First-principles data

B2 YRh (space group Pm-3m), (110) surface, 9.6 Å film by DFT (PBEsol) → surface energy 1.41 J/m2
cubic AgPb(110) (space group Pm3̄m), thickness t = 12.9 Å by r2SCAN meta-GGA (remark: doubtful: it includes the strain energy of another functional's geometry) → surface energy 0.48 J/m2